With r2SCAN+D3(BJ), we obtain for MoTaHf₂S₄Se₄ [No. 12] (remark: not the ground state) a mean distance d_avg of the 6 nearest atoms from the Mo site of 2.545 Å.